Q: What does vdW-DF-cx give for SrNiCu2 in R3m?
A: The density of states N(E) averaged over approximately E_F ± 0.2 eV is 0.450 states/eV per atom and the Fermi-surface average of v_F is 5.386 10⁵ m/s.

Task: estimate the r2SCAN meta-GGA result for the Mo-Al-Rh compound Mo2AlRh in I4/mmm, #139.
Answer: density of states N(E) averaged over approximately E_F ± 0.2 eV 0.590 states/eV per atom, Fermi-surface average of v_F 5.520 10⁵ m/s, direction-averaged Drude plasma frequency 6.278 eV, intraband plasma energy for polarisation parallel to the basal plane 6.549 eV, intraband plasma energy for polarisation parallel to the c axis 5.698 eV and (ρλ)_avg over directions 8.428 10⁻¹⁶ Ω m²

Q: What does HISS give for MgRu2Ge2 in I4/mmm?
A: The single-crystal elastic constant C33 is 217.6 GPa, the single-crystal elastic constant C44 is 24.44 GPa, the isotropic Poisson ratio (VRH) is 0.369, the polycrystalline longitudinal elastic wave velocity v_l is 5.318 km s⁻¹, the polycrystalline shear wave velocity is 2.422 km s⁻¹ and the Debye temperature from elastic constants is 318.7 K.

Q: What does DFT (PBEsol) give for LaPt4Al3 in R-3m (+2.25% biaxial strain in the (11-20) plane, other dimensions held)?
A: The density of states N(E) averaged over approximately E_F ± 0.2 eV is 0.285 states/eV per atom, the strain energy per atom is 15.93 meV per atom and the mean in-plane stress (negative in compression) is 6.173 GPa.